Calculated properties

bulk tetragonal (P42/nmc) ZrO2
functional: LDA on r2SCAN+rVV10 geometries
remark: not checked against measurements
energy above the bulk monoclinic (P21/c) polymorph: 54.7 meV per cation